When the (210) surface of RbCuCdTe2 in Pnma is calculated with r2SCAN+rVV10, the γ_surf is 0.41 J m⁻². We ran r²SCAN on the (021) face of WScB4 in Cmmm, orthorhombic and found that its γ_surf is 2.65 J m⁻². When the (001) face of ScAgO2 in Pna2_1, orthorhombic is calculated with r²SCAN, the γ_surf is 0.98 J m⁻². When the (01-12) face of trirhenium nonaiodide in R-3m, rhombohedral is calculated with r²SCAN, the γ_surf is 0.01 J m⁻².